Calculated properties

GGA-PBEsol gives Mg2CuSn (P4/mmm) (on the lattice of Mg2AuSn) a resistivity at 300 K of 10.1 μΩ cm.
GGA-PBEsol predicts that Ba2Zn2SiAl (P-6m2) has a resistivity at 300 K of 53.5 μΩ cm.